According to LAK on r2SCAN geometries, an In atom (neighbours O at 2.12, 2.18, 2.20, 2.21 and 2.32 Å; nearest metal Ga at 3.02 Å; 3.52 Å from the defect) at an O vacancy holding one H (charge 0; as H on metal; the missing O was bonded to 2 In and 2 Zn; nearest metals Zn at 1.9 Å, In at 2.0 Å, In at 2.5 Å, Zn at 2.8 Å and In at 3.5 Å) in melt-quenched amorphous InGaZnO4 (quench rate 270 K/ps) (remark: not checked against measurements; a learned potential made the glass; the isotropic part lacks core polarization; this form is never the stable one in HSE06) has an isotropic ¹¹⁵In hyperfine coupling of 174 MHz, a principal ¹¹⁵In hyperfine value (smallest in size) of 130 MHz, a principal ¹¹⁵In hyperfine value (middle in size) of 135 MHz and a principal ¹¹⁵In hyperfine value (largest in size) of 256 MHz.